Task: estimate the PET-OMAD-S (machine-learned potential) result for YZnCa$_2$ (P4mm).
Answer: VRH shear modulus G 17.94 GPa, Hill Young's modulus E$_H$ 44.49 GPa, second-order elastic constant C$_{11}$ 55.39 GPa, second-order elastic constant C$_{12}$ 12.82 GPa, second-order elastic constant C$_{13}$ 19.98 GPa and second-order elastic constant C$_{33}$ 41.10 GPa

Q: What does PBEsol give for MgHg2Zn3Te6 (P3m1) (-1.2% uniaxial strain along [0001])?
A: The V/N is 30.8 Å³/atom.

Q: What does HSE06 give for PbSnSr$_3$Li$_4$N$_6$ (Cm) (keeping the Li$_4$Sr$_3$SnGeN$_6$ lattice)?
A: The theoretical bandgap energy is 2.33 eV.

Task: estimate the PET-OMat-S (machine-learned potential) result for ZnPd$_2$Ta (Fmmm).
Answer: highest phonon frequency at q = 0 for the cell used in the calculation 213.7 cm-1